First-principles data

| Crystal | Symmetry | System | Functional | Remark | Result |
|---|---|---|---|---|---|
| Se | C2/m, #12 | at a pressure of 3 GPa | LDA | - | ⟨vF⟩ 6.638 10⁵ m/s |
| hcp Zn | P6_3/mmc, #194 | uniaxial strain ∥ [0001]: +2%, transverse dimensions constant | r²SCAN | doubtful | ⟨vF⟩ 14.97 10⁵ m/s; strain energy per atom 2.619 meV atom⁻¹ |
| In2NP | P-6m2, #187 | - | vdW-DF-cx | - | ⟨vF⟩ 2.270 10⁵ m/s |
| AgAuCuSn | P3m1, #156 | - | r²SCAN+D3(BJ) | doubtful | ⟨vF⟩ 9.968 10⁵ m/s |